First-principles data

| crystal | symmetry | method | conduction-band effective mass [m_e] |
|---|---|---|---|
| Tl2B2S5 | Cmcm | r2SCAN+rVV10 | 1.20 |
| monoclinic K2Ca3Si3O10 | C2/c | r²SCAN | 0.47 |
| tetragonal PaNS | P4/nmm | r²SCAN | 0.90 |
| rhombohedral CaPuBr6 | R-3 | r2SCAN+rVV10 | 14.00 |
| monoclinic Cs2Cu2PaS4 | C2/m | r2SCAN+rVV10 | 2.90 |
| PdTcBr6 | C2/m | r2SCAN+rVV10 | 1.20 |
| rhombohedral NaCa3OsO6 | R-3c | r²SCAN | 6.60 |
| orthorhombic ammonium pentazolate | Pcca | r2SCAN+rVV10 | 4.50 |
| orthorhombic hafnium sulfate | Pnma | r²SCAN | 1.60 |
| monoclinic BaGeO2(OH)2 | Cc | r²SCAN | 0.45 |
| orthorhombic RbLuMgS3 | Cmcm | r2SCAN+rVV10 | 0.60 |
| Rb2RuCl6 | Fm-3m | r2SCAN+rVV10 | 3.30 |